Calculated properties

Task: estimate the PBEsol result for AgS2Y in #12 (remark: doubtful).
Answer: mean electron mass 0.81 electron masses